Computed values

isolated C adatom on the clean, W-terminated WC(0001) surface; r2SCAN+rVV10; adatom–W bond length (shortest) at the most stable site: 2.03 angstrom; perpendicular height over the clean surface's highest atom, in the most favorable site: 1.23 angstrom; Bader charge at the preferred adsorption site: -1.26 e; adatom local spin magnetic moment, magnitude, by Hirshfeld analysis at the energetically most favorable site: 0.00 μB
adsorbed V monomer on clean W₂N(001) in the tetragonal β-Mo₂N-type phase; rev-vdW-DF2 (remark: the adatom is metastable, as it's lower once it enters or rearranges the surface; functionals disagree on its spin; the surface is metastable, as it has a lower form); adatom–W bond length (shortest) at the most stable site: 2.50 angstrom; perpendicular height over the clean surface's highest atom, in the most favorable site: 1.15 angstrom; Bader charge at the preferred adsorption site: 0.40 e; adatom local spin magnetic moment, magnitude, by Hirshfeld analysis at the energetically most favorable site: 0.00 μB